Within HSE06 hybrid DFT, orthorhombic calcium tin fluoride (Ca3SnF2) (Cmcm) is found to have a calculated band gap of 1.46 eV. Rb3MoCl6 (P-31c) was studied in r²SCAN+U+rVV10, where its calculated band gap equals 3.93 eV. tetragonal neptunium osmium silicide (NpOs2Si2) (I4/mmm) was studied in r2SCAN meta-GGA, where its calculated band gap equals 0.00 eV. Within HSE06 hybrid DFT, RbCeVO5 (C2/c) is found to have a calculated band gap of 3.89 eV. Within HSE06 hybrid DFT, rhombohedral barium strontium palladium silicide (BaSrPdSi) (R3m) is found to have a calculated band gap of 0.00 eV. Within r2SCAN meta-GGA, trigonal cesium calcium copper fluoride (Cs3CaCu2F9) (P-3m1) is found to have a calculated band gap of 0.00 eV. brownmillerite dicalcium aluminate was studied in HSE06 hybrid DFT, where its calculated band gap equals 5.30 eV. Within HSE06 hybrid DFT, monoclinic C8H14Cu2N6O5 (C2/c) is found to have a calculated band gap of 3.88 eV. hexagonal intermetallic Y3Ni2RhIn3 (P-62m) was studied in r2SCAN meta-GGA, where its calculated band gap equals 0.00 eV. Within r²SCAN+rVV10, Ra4UN4 (C2/m) is found to have a calculated band gap of 0.00 eV. Within HSE06 hybrid DFT, Cs2CdSnSe4 (I-42m) is found to have a calculated band gap of 2.68 eV. Within HSE06 hybrid DFT, tetragonal EuBi(PO4)2 (I-4m2) is found to have a calculated band gap of 2.79 eV. Within HSE06 hybrid DFT, orthorhombic YbBr2 (ytterbium(II) bromide) (Pbca) is found to have a calculated band gap of 3.31 eV. cubic yttrium magnesium nitride (Y3MgN) (Pm-3m) was studied in r2SCAN meta-GGA, where its calculated band gap equals 0.00 eV. monoclinic CrI2 (chromium(II) iodide) (C2/m) was studied in HSE06 hybrid DFT, where its calculated band gap equals 2.44 eV. Within HSE06 hybrid DFT, Ba2FeSnO6 (P4/mmm) is found to have a calculated band gap of 0.00 eV.